DFT results

* RbScSiO4 [P21/m]: r2SCAN b-axis hole mass m_h,b 1.2 m0, effective mass of holes at 8° to the a-axis 36 m0
* ThIrBC [P4/nmm]: r2SCAN 450 nm reflectance 45 %, 550 nm reflectance 44 %, 633 nm reflectance 46 %, 650 nm reflectance 46 %
* RbAuI2Br6 [P-1]: r2SCAN+rVV10 EFG V_zz (Rb) 3.04 ×10²¹ V/m², electric field gradient asymmetry η at the rubidium nucleus 0.92, magnitude of e²qQ/h at the Rb site 9.80 MHz, Rb NQR frequency ν_NQR (highest line) 5.55 MHz, EFG V_zz (I) 167 ×10²¹ V/m², electric field gradient asymmetry η at the iodine nucleus 0.04
* MoZnAl2 [I4/mmm]: r2SCAN real relative permittivity (n² − k²) at 633 nm 26, imaginary dielectric function ε_2(633 nm) 10
* ytterbium orthoaluminate perovskite: r2SCAN volume dependence of the magnetic moment, ∂ln m/∂ln V 0.01, bulk modulus under hydrostatic loading 217 GPa
* manganese(IV) sulfate [R3]: r2SCAN+U shifted to the HSE06 gap calculated absorption onset energy minus bandgap 0.12 eV, energy at which direct absorption first reaches 10 per micrometre 2.29 eV, direct contribution to the absorption coefficient at 589 nm 1.2 per μm, ideal solar cell efficiency for a 0.5 μm thick absorber with direct absorption only 19.3 %
* CsKTeO₃ [P3̄m1]: r2SCAN energy separation between the two highest valence bands 0.00 eV
* rubidium silver uranium selenide Rb₃AgU₂Se₆ [C2/m]: r2SCAN+rVV10 nearest-neighbour U–Se distance 2.84 Å, nearest-neighbour Ag–Se distance 2.95 Å, nearest-neighbour Rb–Se distance 3.35 Å
* C10H9Cl4N3Pt [P21/m]: r2SCAN+rVV10 distance to the convex hull 223 meV/atom, atomisation energy per atom 4.79 eV/atom, crystal density 2.66 g/cm^3, formation energy per atom including spin-orbit coupling -0.204 eV/atom
* C₂H₅N₉O [P2₁/c]: r2SCAN+rVV10 ΔE_f -0.1 eV/atom
* RbHgCrF6 [P312]: r2SCAN+U distance to the convex hull 23 meV/atom, crystal density 4.54 g/cm^3, formation energy per atom including spin-orbit coupling -2.584 eV/atom
* intermetallic MgHfCoIr [F4̄3m]: r2SCAN interband imaginary permittivity ε″ at 0.5 eV 41, interband imaginary permittivity ε″ at 0.75 eV 34, interband imaginary permittivity ε″ at 1 eV 28, interband imaginary permittivity ε″ at 1.25 eV 20, interband imaginary permittivity ε″ at 1.5 eV 16, interband imaginary permittivity ε″ at 2 eV 18
* Ta5Nb4In2 [C2/m]: r2SCAN electronic DOS at the Fermi energy 0.96 per eV per atom
* In₂MoSbO₈ [Cmmm]: r2SCAN+U m_e* 2.30 m0
* Ta₂V₄C₃S₃ [C2/c]: r2SCAN largest sphere-integrated spin magnetic moment 1.12 μB, energy difference E_non-AM − E_AM between the most stable non-altermagnetic and altermagnetic orders -33 meV per magnetic atom
* MgFe₂Mo₂O₈Cl₂ [C2/m]: r2SCAN+U m_e* (DOS) 3.5 m0, effective DOS N_c (T = 300 K) 1.7e+20 cm^-3, separation between the lowest conduction band and the next one of the same spin 0.03 eV, m_h 6.7 m0, hole DOS mass m_dh 5.7 m0, N_V (300 K) 3.5e+20 cm^-3